{"formula": "GaAlAsSb", "sg": "P3m1", "xc": "MACE-MPA-0 (machine-learned potential)", "formation energy [eV/atom]": -0.27}
{"formula": "AlZrNi₂In", "sg": "Cmmm", "xc": "DFT (PBEsol)", "formation energy [eV/atom]": -0.38}
{"formula": "RbNaTiO₃", "sg": "C2/c", "xc": "MACE-MPA-0 (machine-learned potential)", "formation energy [eV/atom]": -2.57}
{"formula": "In₂GaAs₃", "sg": "I4̄m2", "xc": "DFT (PBEsol)", "formation energy [eV/atom]": -0.22}